Simulation summary

Formula; System; Method; Remark; Result
rutile TiO2; (101) film at -3% biaxial strain, space group P21/c; PBEsol; not checked against measurements; "strain energy referenced to the fully relaxed, stress-free cell 68.4 meV per formula unit; mean biaxial stress (negative if compressive) -12.3 GPa"
rutile-phase TiO2 containing 2 Al in place of Ti and 1 vacant O site per 8 formula units; lowest-energy config. found, (110) film strained to match RuO2, s.g. Cm; r²SCAN+rVV10; not checked against measurements; "strain energy referenced to the fully relaxed, stress-free cell 72.2 meV per formula unit; mean biaxial stress (negative if compressive) 7.1 GPa; in-plane strain imposed via the basal lattice parameter (positive = tensile) -1.49 %; in-plane film strain due to the mismatch in c (positive if tensile) 5.16 %"
perovskite polymorph of BaTiO3; (001) epilayer with -3% biaxial strain, sp. gr. P4mm; LDA; not checked against measurements; "strain energy referenced to the fully relaxed, stress-free cell 89.3 meV per formula unit; mean biaxial stress (negative if compressive) -8.9 GPa"
perovskite SrTiO3 with 4 Ca for Sr in 8 formula units; one quasi-random cell, (001) film at -1% biaxial strain, space group Pm; PBEsol; "not checked against measurements; the perovskite cell's tilts and polarity may come from its cation order; for one orientation of the dopants"; strain energy referenced to the fully relaxed, stress-free cell 15.6 meV per formula unit
rutile-phase TiO2 containing 2 Ga in place of Ti and 1 vacant O site per 8 formula units; most energetically favorable configuration examined, (110) film epitaxially constrained to the IrO2 lattice, symmetry P1; LDA; "not checked against measurements; for one orientation of the dopants"; "strain energy referenced to the fully relaxed, stress-free cell 111.5 meV per formula unit; mean biaxial stress (negative if compressive) 7.1 GPa; in-plane strain imposed via the basal lattice parameter (positive = tensile) -2.42 %; in-plane film strain due to the mismatch in c (positive if tensile) 6.58 %"
rutile-phase TiO2 containing 2 Al in place of Ti and 1 vacant O site per 8 formula units; lowest arrangement found, (101) film strained 50% of the way to the lattice of MoO2, space group P1; PBEsol; not checked against measurements; "strain energy referenced to the fully relaxed, stress-free cell 30.1 meV per formula unit; mean biaxial stress (negative if compressive) 6.2 GPa; in-plane strain imposed via the basal lattice parameter (positive = tensile) 3.27 %; in-plane film strain due to the mismatch in c (positive if tensile) -2.96 %"
perovskite polymorph of BaZrO3; -2% biaxially strained (110) film, Imma structure; LDA; not checked against measurements; "strain energy referenced to the fully relaxed, stress-free cell 49.9 meV per formula unit; mean biaxial stress (negative if compressive) -6.0 GPa"
rutile-phase TiO2 containing 2 Ga in place of Ti and 1 vacant O site per 8 formula units; most energetically favorable configuration examined, (101) film epitaxially constrained to the SnO2 lattice, symmetry P1; LDA; "not checked against measurements; for one orientation of the dopants"; "strain energy referenced to the fully relaxed, stress-free cell 112.1 meV per formula unit; mean biaxial stress (negative if compressive) 11.4 GPa; in-plane strain imposed via the basal lattice parameter (positive = tensile) 3.85 %; in-plane film strain due to the mismatch in c (positive if tensile) 8.36 %"
Be-substituted rocksalt MgO (2 Be_Mg per 16-f.u. cell); one SQS realization, (111) film biaxially strained by -1%, symmetry P1; LDA; not checked against measurements; "strain energy referenced to the fully relaxed, stress-free cell 4.1 meV per formula unit; mean biaxial stress (negative if compressive) -3.8 GPa"
rock-salt MgO with 1 Be for Mg in 16 formula units; (001) film clamped to the lattice of TiN, space group Cm; PBEsol; not checked against measurements; "strain energy referenced to the fully relaxed, stress-free cell 0.1 meV per formula unit; mean biaxial stress (negative if compressive) 0.5 GPa; biaxial misfit strain (+ tensile, − compressive) 0.17 %"
rutile-phase TiO2 containing 2 Y in place of Ti and 1 vacant O site per 8 formula units; most energetically favorable configuration examined, (101) film epitaxially constrained to the RuO2 lattice, symmetry P1; PBEsol; "not checked against measurements; the rutile cell is partly reconstructed"; "strain energy referenced to the fully relaxed, stress-free cell 101.9 meV per formula unit; mean biaxial stress (negative if compressive) -4.0 GPa; in-plane strain imposed via the basal lattice parameter (positive = tensile) -5.93 %; in-plane film strain due to the mismatch in c (positive if tensile) -0.85 %"
perovskite polymorph of CaHfO3; biaxially strained (110) film, ε = +2%, Pnma structure; PBEsol; not checked against measurements; "strain energy referenced to the fully relaxed, stress-free cell 25.2 meV per formula unit; mean biaxial stress (negative if compressive) 3.7 GPa"
TiO2:Al,Ta (rutile, 1 Al_Ti + 1 Ta_Ti in 8 f.u.); lowest-energy config. found, (110) film strained to match RuO2, s.g. Cm; PBEsol; "not checked against measurements; for one orientation of the dopants"; "strain energy referenced to the fully relaxed, stress-free cell 77.8 meV per formula unit; mean biaxial stress (negative if compressive) 4.8 GPa; in-plane strain imposed via the basal lattice parameter (positive = tensile) -2.75 %; in-plane film strain due to the mismatch in c (positive if tensile) 4.90 %"
perovskite SrTiO3; (110) film at -3% biaxial strain, space group Imm2; r²SCAN+rVV10; not checked against measurements; "strain energy referenced to the fully relaxed, stress-free cell 122.1 meV per formula unit; mean biaxial stress (negative if compressive) -11.9 GPa"
perovskite SrHfO3; (111) film at -2% biaxial strain, space group P21/c; PBEsol; not checked against measurements; "strain energy referenced to the fully relaxed, stress-free cell 48.8 meV per formula unit; mean biaxial stress (negative if compressive) -6.2 GPa"
rock-salt MgO; (111) film clamped to the lattice of VN, space group R-3m; r²SCAN+rVV10; not checked against measurements; "strain energy referenced to the fully relaxed, stress-free cell 25.0 meV per formula unit; mean biaxial stress (negative if compressive) -10.3 GPa; biaxial misfit strain (+ tensile, − compressive) -2.19 %"
rock-salt phase of MgO; (001) epilayer with +1% biaxial strain, sp. gr. I4/mmm; PBEsol; not checked against measurements; "strain energy referenced to the fully relaxed, stress-free cell 3.7 meV per formula unit; mean biaxial stress (negative if compressive) 3.1 GPa"
Be-substituted rocksalt MgO (1 Be_Mg per 16-f.u. cell); (111) epilayer with 0% biaxial strain, sp. gr. R3m; LDA; not checked against measurements; "strain energy referenced to the fully relaxed, stress-free cell 0.0 meV per formula unit; mean biaxial stress (negative if compressive) 0.0 GPa"
Sr5Ti4O13 member of the Ruddlesden-Popper homologous series; (001) film clamped to the lattice of SrMoO3, space group Cmc21; LDA; not checked against measurements; "strain energy referenced to the fully relaxed, stress-free cell 150.2 meV per formula unit; mean biaxial stress (negative if compressive) 4.5 GPa; biaxial misfit strain (+ tensile, − compressive) 1.85 %"
Be-substituted rocksalt MgO (2 Be_Mg per 16-f.u. cell); pseudomorphic (111) film on VN, one SQS supercell, P1 symmetry; PBEsol; not checked against measurements; "strain energy referenced to the fully relaxed, stress-free cell 31.0 meV per formula unit; mean biaxial stress (negative if compressive) -10.3 GPa; biaxial misfit strain (+ tensile, − compressive) -2.75 %"
rutile TiO2; (100) film strained 50% of the way to the lattice of IrO2, space group Pnn2; PBEsol; "not checked against measurements; functionals give different space groups"; "strain energy referenced to the fully relaxed, stress-free cell 39.0 meV per formula unit; mean biaxial stress (negative if compressive) 4.5 GPa; in-plane strain imposed via the basal lattice parameter (positive = tensile) -1.31 %; in-plane film strain due to the mismatch in c (positive if tensile) 3.66 %"
perovskite SrTiO3 with 1 Ba for Sr in 4 formula units; (001) film clamped to the lattice of SrRuO3, space group Pm; LDA; "not checked against measurements; for one orientation of the dopants; its symmetry isn't settled"; "strain energy referenced to the fully relaxed, stress-free cell 1.8 meV per formula unit; mean biaxial stress (negative if compressive) -1.3 GPa; biaxial misfit strain (+ tensile, − compressive) -0.39 %"
perovskite polymorph of NaTaO3; (001) epilayer with +1% biaxial strain, sp. gr. P21/m; LDA; not checked against measurements; "strain energy referenced to the fully relaxed, stress-free cell 11.0 meV per formula unit; mean biaxial stress (negative if compressive) 3.2 GPa"
perovskite polymorph of KTaO3; (001) epilayer with -2% biaxial strain, sp. gr. P4mm; LDA; not checked against measurements; "strain energy referenced to the fully relaxed, stress-free cell 84.2 meV per formula unit; mean biaxial stress (negative if compressive) -10.5 GPa"